Calculated properties

When CoMn3 (space group P-4m2) is calculated with DFT (PBEsol), the calculated density is 9.060 g/cc, the nearest-neighbor distance averaged over all atoms is 2.433 angstrom, the lattice constant a is 3.441 angstrom, the lattice parameter c is 3.463 angstrom and the average distance from the Co site to its 12 nearest neighbors is 2.438 angstrom.

When CuBa2LiO4 (space group P4/mmm) is calculated with DFT (PBEsol), the calculated density is 5.714 g/cc, the nearest-neighbor distance averaged over all atoms is 2.122 angstrom, the lattice constant a is 5.652 angstrom, the lattice parameter c is 3.721 angstrom and the average distance from the Ba site to its 8 nearest neighbors is 2.733 angstrom.

When Ga2In5Sb7 (space group R3m) is calculated with DFT (r2SCAN), the calculated density is 5.553 g/cc, the nearest-neighbor distance averaged over all atoms is 2.760 angstrom, the lattice constant a is 4.556 angstrom, the lattice parameter c is 78.17 angstrom and the average distance from the Sb site to its 4 nearest neighbors is 2.791 angstrom.

We ran DFT (r2SCAN) on V2CrRu9 (space group P4/mmm) and found that its calculated density is 11.03 g/cc, its nearest-neighbor distance averaged over all atoms is 2.642 angstrom, its lattice constant a is 3.763 angstrom, its lattice parameter c is 11.30 angstrom and its average distance from the Ru site to its 12 nearest neighbors is 2.662 angstrom.

Experiment gives CuInSe2 (chalcopyrite, I-42d) a density of 5.77 g/cm³. When CuInSe2 (space group R3m) is calculated with DFT (r2SCAN), the calculated density is 5.686 g/cc and the nearest-neighbor distance averaged over all atoms is 2.473 angstrom.

We ran DFT (PBEsol) on PbTm3Ge (space group Pm-3m) and found that its calculated density is 8.376 g/cc, its nearest-neighbor distance averaged over all atoms is 2.914 angstrom, its lattice constant a is 5.383 angstrom and its average distance from the Ge site to its 6 nearest neighbors is 2.691 angstrom.

When Ga2Ag3 (space group P-3m1) is calculated with DFT (r2SCAN), the calculated density is 8.180 g/cc, the nearest-neighbor distance averaged over all atoms is 2.607 angstrom, the lattice constant a is 4.546 angstrom, the lattice parameter c is 5.251 angstrom and the mean radius of the first coordination shell around the silver site is 2.844 angstrom.

We ran DFT (PBEsol) on SnCdNa2Se4 (space group I-4) and found that its calculated density is 4.087 g/cc, its nearest-neighbor distance averaged over all atoms is 2.639 angstrom, its lattice constant a is 6.774 angstrom, its lattice parameter c is 10.50 angstrom and its average distance from the Cd site to its 4 nearest neighbors is 2.629 angstrom.

When BaGeV2O8 (space group P-3m1) is calculated with DFT (r2SCAN), the calculated density is 4.036 g/cc, the nearest-neighbor distance averaged over all atoms is 1.806 angstrom, the lattice constant a is 5.422 angstrom, the lattice parameter c is 7.109 angstrom and the average distance from the Ge site to its 6 nearest neighbors is 1.868 angstrom.

Experiment gives NaSbSe2 (β, NaCl type, high-temperature modification, Fm-3m) a density of 4.73 g/cm³ (X-ray density). We ran DFT (PBEsol) on NaSbSe2 (space group C2/c) and found that its calculated density is 4.905 g/cc, its nearest-neighbor distance averaged over all atoms is 2.717 angstrom, its lattice constant a is 8.213 angstrom, its unit-cell edge length b is 8.354 angstrom, its lattice parameter c is 7.132 angstrom and its β angle of the conventional unit cell is 123.1 degrees.

When Co3Sc4 (space group R-3m) is calculated with DFT (r2SCAN), the calculated density is 5.057 g/cc, the nearest-neighbor distance averaged over all atoms is 2.651 angstrom, the lattice constant a is 4.354 angstrom, the lattice parameter c is 21.39 angstrom and the average distance from the Co site to its 8 nearest neighbors is 2.675 angstrom.

When Ag2SnTiTe4 (space group Fmm2) is calculated with DFT (PBEsol), the calculated density is 5.736 g/cc, the nearest-neighbor distance averaged over all atoms is 2.684 angstrom, the lattice constant a is 8.851 angstrom, the unit-cell edge length b is 9.566 angstrom, the lattice parameter c is 12.21 angstrom and the average distance from the Ti site to its 4 nearest neighbors is 2.608 angstrom.

We ran DFT (r2SCAN) on HfBi12O20 (space group I23) (+2.4% (001) biaxial strain) and found that its calculated density is 8.906 g/cc, its nearest-neighbor distance averaged over all atoms is 2.079 angstrom, its shortest Bi–X distance (X in the first shell) is 2.067 angstrom, its distance from Bi to its farthest first-shell neighbor is 2.264 angstrom and its perpendicular strain ε_⊥ along the (001) normal is -0.941 %.

When PbCuSeF (space group P4/nmm) is calculated with DFT (PBEsol), the calculated density is 8.579 g/cc, the nearest-neighbor distance averaged over all atoms is 2.508 angstrom, the lattice constant a is 3.997 angstrom, the lattice parameter c is 8.933 angstrom and the average distance from the Cu site to its 8 nearest neighbors is 2.663 angstrom.

When PbNi4Ca4 (space group C2/m) is calculated with DFT (r2SCAN), the calculated density is 5.149 g/cc, the nearest-neighbor distance averaged over all atoms is 2.621 angstrom, the lattice constant a is 10.52 angstrom, the unit-cell edge length b is 4.263 angstrom, the lattice parameter c is 9.160 angstrom and the β angle of the conventional unit cell is 108.9 degrees.

When In5AgCu3 (space group I-4m2) is calculated with DFT (r2SCAN), the calculated density is 7.963 g/cc, the nearest-neighbor distance averaged over all atoms is 2.678 angstrom, the lattice constant a is 4.420 angstrom, the lattice parameter c is 18.63 angstrom and the average distance from the Cu site to its 8 nearest neighbors is 2.701 angstrom.

We ran DFT (r2SCAN) on PbHgSeTe (space group P3m1) and found that its calculated density is 6.857 g/cc, its nearest-neighbor distance averaged over all atoms is 2.841 angstrom, its lattice constant a is 4.415 angstrom, its lattice parameter c is 8.811 angstrom and its average distance from the Hg site to its 4 nearest neighbors is 2.745 angstrom.

When Na3ScF6 (β, P21/c) is measured, the density is 2.87 g/cm³ (X-ray density, X-ray diffraction). When Na3ScF6 (space group Fm-3m) is calculated with hybrid DFT (HSE06), the calculated density is 2.592 g/cc, the nearest-neighbor distance averaged over all atoms is 2.209 angstrom, the lattice constant a is 8.359 angstrom and the mean radius of the first coordination shell around the sodium site is 2.801 angstrom.

When InCu3SrTe4 (space group Ama2) is calculated with DFT (r2SCAN), the calculated density is 5.952 g/cc, the nearest-neighbor distance averaged over all atoms is 2.702 angstrom, the lattice constant a is 11.71 angstrom, the unit-cell edge length b is 11.76 angstrom, the lattice parameter c is 7.323 angstrom and the mean radius of the first coordination shell around the tellurium site is 2.698 angstrom.

We ran r2SCAN+D3(BJ) on C12H12Br2Cl2AgN2 (space group P-1) and found that its calculated density is 2.284 g/cc, its nearest-neighbor distance averaged over all atoms is 1.310 angstrom, its lattice constant a is 6.221 angstrom, its unit-cell edge length b is 7.260 angstrom, its lattice parameter c is 9.659 angstrom and its average distance from the Ag site to its 2 nearest neighbors is 2.193 angstrom.

When TaSn2MnO8 (space group Immm) is calculated with DFT (r2SCAN), the calculated density is 7.119 g/cc, the nearest-neighbor distance averaged over all atoms is 1.984 angstrom, the lattice constant a is 6.603 angstrom, the unit-cell edge length b is 6.866 angstrom and the lattice parameter c is 12.37 angstrom.

When Pd5S5O3 (space group Cm) is calculated with DFT (r2SCAN), the calculated density is 5.736 g/cc, the nearest-neighbor distance averaged over all atoms is 2.195 angstrom, the lattice constant a is 11.36 angstrom, the unit-cell edge length b is 6.616 angstrom, the lattice parameter c is 5.716 angstrom and the β angle of the conventional unit cell is 93.43 degrees.

When NiSr3As2O9 (space group P-3m1) is calculated with DFT (r2SCAN), the calculated density is 5.987 g/cc, the nearest-neighbor distance averaged over all atoms is 2.016 angstrom, the lattice constant a is 5.431 angstrom, the lattice parameter c is 6.682 angstrom and the average distance from the As site to its 6 nearest neighbors is 1.869 angstrom.

When Pt7Ge3Si (space group P-6m2) is calculated with DFT (PBEsol), the calculated density is 15.55 g/cc, the nearest-neighbor distance averaged over all atoms is 2.544 angstrom, the lattice constant a is 4.101 angstrom, the lattice parameter c is 11.82 angstrom and the mean radius of the first coordination shell around the platinum site is 2.793 angstrom.